Calculated properties

Q: What does PBEsol give for MgCd3SSe3 [Cm]?
A: The compression modulus is 53 GPa.

Task: estimate the BEEF-vdW result for Cd₂Hg₂Te₅Zn(100) [I-4m2] (d_slab = 4.5 Å).
Answer: VBM depth below vacuum 5.3 eV